formula; system; theory; remark; result
amorphous mixed oxide of indium, gallium and zinc in the atomic proportions 1:1:4; "O atom (neighbours Zn at 1.91 Å (which has 3 O), Zn at 1.96 Å (4 O), Zn at 1.98 Å (4 O), Zn at 2.02 Å (4 O); 2.9 Å from the defect) at an O vacancy (charge +2; the missing O was bonded to 1 In, 1 Ga and 1 Zn; nearest metals In at 2.2 Å, Zn at 2.3 Å, Ga at 2.8 Å, Zn at 3.1 Å and Zn at 3.4 Å), broadened by 1 eV, energy scale aligned to the experimental peak of ZnO"; LAK with a full core hole on r2SCAN geometries; "such values missed their lab check; a learned potential made the glass"; "O K-edge onset energy (σ = 0.25 Mb) 532.06 eV; O K-edge absorption centroid position in the 528–548 eV window 538.37 eV; O K-edge NEXAFS peak position (1st of 3) 535.8 eV; energy of the 2nd of 3 peaks in the O K-edge XANES 540.0 eV; O K-edge photoabsorption peak location (no. 3 of 3) 544.7 eV"
amorphous In-Ga-Zn oxide (In:Ga:Zn = 5:1:6); hydroxyl's O at interstitial H (charge +1); LAK with a full core hole on r2SCAN geometries; "such values missed their lab check; a learned potential made the glass; some sites include a lasting rearrangement of the glass"; "mean of 16 site-resolved O K-edge NEXAFS onsets (threshold of 0.25 Mb, spectra broadened by 1 eV and calibrated to the experimental peak of ZnO) 533.17 eV; O K-edge onset (σ = 0.25 Mb, 1 eV broadening, calibrated to expt. ZnO peak, min. of 16 sites) 532.49 eV; 16-site maximum of the O K-shell photoabsorption threshold E_th (0.25 Mb crossing, 1 eV smearing, calibrated to the experimental ZnO peak position) 533.66 eV; site-to-site variation in the oxygen K-edge onset (1σ, 16 sites) 0.37 eV; mean E_onset at the O K edge (8 sites bonded to 2 In + 1 Zn, threshold 0.25 Mb, broadening 1 eV, calibrated to expt. ZnO peak) 533.08 eV; mean E_onset at the O K edge (5 sites bonded to 1 In + 2 Zn, threshold 0.25 Mb, broadening 1 eV, calibrated to expt. ZnO peak) 533.26 eV"
amorphous mixed oxide of indium, gallium and zinc in the atomic proportions 2:1:2; "O atom (of a hydroxyl; neighbours Zn at 1.93 Å (which has 4 O), Zn at 2.07 Å (4 O), In at 2.43 Å (5 O); H at 0.979 Å; 0.98 Å from the defect) at interstitial H (charge +1; as a hydroxyl; nearest metals Zn at 2.4 Å, Zn at 2.5 Å, In at 2.8 Å, Ga at 3.0 Å and In at 3.1 Å), broadened by 1 eV, energy scale aligned to the experimental peak of ZnO"; LAK with a full core hole on r2SCAN geometries; "such values missed their lab check; a learned potential made the glass"; "O K-edge onset energy (σ = 0.25 Mb) 533.54 eV; O K-edge absorption centroid position in the 528–548 eV window 539.09 eV; O K-edge NEXAFS peak position (1st of 2) 536.8 eV; energy of the 2nd of 2 peaks in the O K-edge XANES 543.8 eV"
non-crystalline InGaZnO4; O atom (neighbours Ga at 1.85 Å (which has 4 O), In at 2.10 Å (5 O), In at 2.14 Å (5 O)), pristine structure from quench run 4, 1 eV line broadening, absolute energy scale set by the measured peak of ZnO; LAK with a full core hole on r2SCAN geometries; "such values missed their lab check; a learned potential made the glass"; "O K-edge onset energy (σ = 0.25 Mb) 531.99 eV; O K-edge absorption centroid position in the 528–548 eV window 538.17 eV; photon energy at the only peak of the oxygen K-edge X-ray absorption spectrum 534.7 eV"
non-crystalline In2O3; "O atom (neighbours In at 2.13 Å (which has 5 O), In at 2.15 Å (6 O), In at 2.51 Å (6 O), In at 2.54 Å (6 O); 1.97 Å from the defect) at an O vacancy (charge +2; the missing O was bonded to 4 In; nearest metals In at 2.0 Å, In at 2.4 Å, In at 2.5 Å, In at 2.7 Å and In at 3.2 Å), broadened by 1 eV, energy scale aligned to the experimental peak of ZnO"; r2SCAN with a full core hole; "such values missed their lab check; a learned potential made the glass; includes a lasting rearrangement of the glass"; "O K-edge onset energy (σ = 0.25 Mb) 531.29 eV; O K-edge absorption centroid position in the 528–548 eV window 537.78 eV; O K-edge NEXAFS peak position (1st of 3) 532.9 eV; energy of the 2nd of 3 peaks in the O K-edge XANES 536.7 eV; O K-edge photoabsorption peak location (no. 3 of 3) 539.5 eV"
amorphous mixed oxide of indium, gallium and zinc in the atomic proportions 1:3:6; O atom (neighbours Zn at 1.83 Å (which has 3 O), Zn at 1.90 Å (4 O), Zn at 1.96 Å (4 O)), pristine structure from quench run 1, 1 eV line broadening, absolute energy scale set by the measured peak of ZnO; LAK with a full core hole on r2SCAN geometries; "such values missed their lab check; a learned potential made the glass"; "O K-edge onset energy (σ = 0.25 Mb) 531.50 eV; O K-edge absorption centroid position in the 528–548 eV window 538.43 eV; O K-edge NEXAFS peak position (1st of 3) 533.1 eV; energy of the 2nd of 3 peaks in the O K-edge XANES 537.2 eV; O K-edge photoabsorption peak location (no. 3 of 3) 544.0 eV"
amorphous mixed oxide of indium, gallium and zinc in the atomic proportions 2:2:1; O atom (neighbours Zn at 1.98 Å (which has 4 O), In at 2.11 Å (5 O), Zn at 2.12 Å (5 O), In at 2.27 Å (6 O)), pristine structure from quench run 4, 1 eV line broadening, absolute energy scale set by the measured peak of ZnO; r2SCAN with a full core hole; "such values missed their lab check; a learned potential made the glass"; "O K-edge onset energy (σ = 0.25 Mb) 531.38 eV; O K-edge absorption centroid position in the 528–548 eV window 538.63 eV; O K-edge NEXAFS peak position (1st of 3) 534.2 eV; energy of the 2nd of 3 peaks in the O K-edge XANES 537.4 eV; O K-edge photoabsorption peak location (no. 3 of 3) 542.9 eV"
non-crystalline Ga2O3; "O atom (neighbours Ga at 1.87 Å (which has 4 O), Ga at 1.90 Å (4 O), Ga at 1.92 Å (4 O); 2.81 Å from the defect) at an O vacancy (charge 0; the missing O was bonded to 3 Ga; nearest metals Ga at 1.5 Å, Ga at 1.6 Å, Ga at 2.2 Å, Ga at 3.4 Å and Ga at 3.5 Å), broadened by 1 eV, energy scale aligned to the experimental peak of ZnO"; r2SCAN with half a core hole; "such values missed their lab check; a learned potential made the glass"; "O K-edge onset energy (σ = 0.25 Mb) 533.27 eV; O K-edge absorption centroid position in the 528–548 eV window 539.18 eV; O K-edge NEXAFS peak position (1st of 3) 535.0 eV; energy of the 2nd of 3 peaks in the O K-edge XANES 539.5 eV; O K-edge photoabsorption peak location (no. 3 of 3) 546.6 eV"
amorphous mixed oxide of indium, gallium and zinc in the atomic proportions 2:1:1; random O atom, no defects; r2SCAN with a full core hole; "such values missed their lab check; a learned potential made the glass"; "mean of 32 site-resolved O K-edge NEXAFS onsets (threshold of 0.25 Mb, spectra broadened by 1 eV and calibrated to the experimental peak of ZnO) 531.70 eV; O K-edge onset (σ = 0.25 Mb, 1 eV broadening, calibrated to expt. ZnO peak, min. of 32 sites) 530.88 eV; 32-site maximum of the O K-shell photoabsorption threshold E_th (0.25 Mb crossing, 1 eV smearing, calibrated to the experimental ZnO peak position) 532.62 eV; site-to-site variation in the oxygen K-edge onset (1σ, 32 sites) 0.43 eV; mean E_onset at the O K edge (4 sites bonded to 2 In + 1 Ga, threshold 0.25 Mb, broadening 1 eV, calibrated to expt. ZnO peak) 531.74 eV; O K-edge onset for O bonded to 2 In + 1 Ga + 1 Zn (σ = 0.25 Mb, 1 eV broadening, calibrated to expt. ZnO peak, avg. of 4 sites) 531.90 eV"
amorphous In-Ga-Zn oxide (In:Ga:Zn = 1:2:1); mean spectrum of 8 random O atoms, defect-free, quenched sample 4, 1 eV broadening, energy scale calibrated to ZnO's measured peak; r2SCAN with a full core hole; "such values missed their lab check; a learned potential made the glass"; "O K-edge onset energy (σ = 0.25 Mb) 532.22 eV; O K-edge absorption centroid position in the 528–548 eV window 538.55 eV; photon energy at the only peak of the oxygen K-edge X-ray absorption spectrum 534.3 eV"
amorphous mixed oxide of indium, gallium and zinc in the atomic proportions 1:3:2; O atom (neighbours Ga at 1.86 Å (which has 5 O), Ga at 1.87 Å (4 O), In at 2.18 Å (5 O)), pristine structure from quench run 3, 1 eV line broadening, absolute energy scale set by the measured peak of ZnO; LAK with a full core hole on r2SCAN geometries; "such values missed their lab check; a learned potential made the glass"; "O K-edge onset energy (σ = 0.25 Mb) 531.88 eV; O K-edge absorption centroid position in the 528–548 eV window 538.63 eV; O K-edge NEXAFS peak position (1st of 4) 534.9 eV; energy of the 2nd of 4 peaks in the O K-edge XANES 538.5 eV; O K-edge photoabsorption peak location (no. 3 of 4) 540.6 eV; 4th peak energy in O K-XANES (of 4 peaks) 547.2 eV"
amorphous In-Zn oxide (In:Zn = 1:3); "O atom (neighbours In at 2.08 Å (which has 5 O), Zn at 2.12 Å (5 O), Zn at 2.15 Å (4 O), In at 2.21 Å (5 O); 2.87 Å from the defect) at an O vacancy (charge +2; the missing O was bonded to 2 In and 2 Zn; nearest metals In at 1.6 Å, Zn at 2.8 Å, In at 2.8 Å, Zn at 3.2 Å and Zn at 3.2 Å), 1 eV broadening, energy scale calibrated to ZnO's measured peak"; r2SCAN with half a core hole; "such values missed their lab check; a learned potential made the glass; includes a lasting rearrangement of the glass"; "O K-edge onset energy (σ = 0.25 Mb) 530.91 eV; O K-edge absorption centroid position in the 528–548 eV window 538.16 eV; O K-edge NEXAFS peak position (1st of 4) 532.5 eV; energy of the 2nd of 4 peaks in the O K-edge XANES 535.0 eV; O K-edge photoabsorption peak location (no. 3 of 4) 538.5 eV; 4th peak energy in O K-XANES (of 4 peaks) 547.1 eV"
amorphous ternary oxide containing indium and gallium in a mole ratio of 3 to 1; "O atom (neighbours In at 2.04 Å (which has 6 O), In at 2.06 Å (5 O), In at 2.07 Å (3 O); 3.63 Å from the defect) at an O vacancy (charge 0; the missing O was bonded to 4 In; nearest metals In at 1.8 Å, In at 2.2 Å, In at 2.3 Å, In at 2.4 Å and Ga at 3.6 Å), broadened by 1 eV, energy scale aligned to the experimental peak of ZnO"; r2SCAN with half a core hole; "such values missed their lab check; a learned potential made the glass"; "O K-edge onset energy (σ = 0.25 Mb) 531.01 eV; O K-edge absorption centroid position in the 528–548 eV window 538.52 eV; O K-edge NEXAFS peak position (1st of 4) 532.9 eV; energy of the 2nd of 4 peaks in the O K-edge XANES 534.6 eV; O K-edge photoabsorption peak location (no. 3 of 4) 538.1 eV; 4th peak energy in O K-XANES (of 4 peaks) 542.9 eV"
amorphous mixed oxide of indium, gallium and zinc in the atomic proportions 3:1:2; O atom (neighbours Zn at 1.90 Å (which has 4 O), In at 2.03 Å (6 O), In at 2.05 Å (6 O)), quenched structure 4 without defects, reorganized into a lower-energy form, spectrum broadened by 1 eV, energy scale aligned using the measured ZnO peak; r2SCAN with half a core hole; "such values missed their lab check; a learned potential made the glass"; "O K-edge onset energy (σ = 0.25 Mb) 531.51 eV; O K-edge absorption centroid position in the 528–548 eV window 538.56 eV; O K-edge NEXAFS peak position (1st of 2) 533.2 eV; energy of the 2nd of 2 peaks in the O K-edge XANES 539.4 eV"
amorphous In-Ga oxide (In:Ga = 1:1); O atom (neighbours Ga at 1.83 Å (which has 4 O), Ga at 1.83 Å (4 O), In at 2.27 Å (6 O)), defect-free, quenched sample 3, 1 eV broadening, energy scale calibrated to ZnO's measured peak; r2SCAN with half a core hole; "such values missed their lab check; a learned potential made the glass"; "O K-edge onset energy (σ = 0.25 Mb) 532.26 eV; O K-edge absorption centroid position in the 528–548 eV window 539.03 eV; O K-edge NEXAFS peak position (1st of 4) 535.3 eV; energy of the 2nd of 4 peaks in the O K-edge XANES 537.0 eV; O K-edge photoabsorption peak location (no. 3 of 4) 540.0 eV; 4th peak energy in O K-XANES (of 4 peaks) 544.7 eV"
amorphous ternary oxide containing indium and zinc in a mole ratio of 1 to 1; "O atom (neighbours Zn at 1.85 Å (which has 4 O), In at 2.13 Å (6 O), In at 2.19 Å (6 O); 3.82 Å from the defect) at an O vacancy (charge 0; the missing O was bonded to 4 In; nearest metals In at 1.7 Å, In at 2.2 Å, In at 2.3 Å, In at 2.6 Å and Zn at 3.1 Å), broadened by 1 eV, energy scale aligned to the experimental peak of ZnO"; LAK with a full core hole on r2SCAN geometries; "such values missed their lab check; a learned potential made the glass; includes a lasting rearrangement of the glass"; "O K-edge onset energy (σ = 0.25 Mb) 531.08 eV; O K-edge absorption centroid position in the 528–548 eV window 538.54 eV; O K-edge NEXAFS peak position (1st of 3) 533.7 eV; energy of the 2nd of 3 peaks in the O K-edge XANES 538.9 eV; O K-edge photoabsorption peak location (no. 3 of 3) 544.5 eV"
amorphous mixed oxide of indium, gallium and zinc in the atomic proportions 10:1:1; "O atom (of a hydroxyl; neighbours In at 2.11 Å (which has 6 O), In at 2.13 Å (6 O); H at 0.973 Å; 0.97 Å from the defect) at interstitial H (charge +1; as a hydroxyl; nearest metals In at 2.6 Å, In at 2.6 Å, Ga at 2.7 Å, In at 3.1 Å and Zn at 3.2 Å), broadened by 1 eV, energy scale aligned to the experimental peak of ZnO"; r2SCAN with half a core hole; "such values missed their lab check; a learned potential made the glass"; "O K-edge onset energy (σ = 0.25 Mb) 533.74 eV; O K-edge absorption centroid position in the 528–548 eV window 539.77 eV; O K-edge NEXAFS peak position (1st of 2) 537.6 eV; energy of the 2nd of 2 peaks in the O K-edge XANES 543.3 eV"